Calculated properties

* MoRh in R-3m: PET-OMat-S (machine-learned potential) volume 14.8 Å³ per atom
* MoN3TiV in Imm2, at 3 GPa: DFT (PBEsol) volume 9.2 Å³ per atom
* Al3AsP2 in P3m1, biaxially strained by -2.4% in the (0001) plane: DFT (PBEsol) volume 20.5 Å³ per atom
* Cu3O4 in Fd-3m: DFT (PBEsol) volume 9.8 Å³ per atom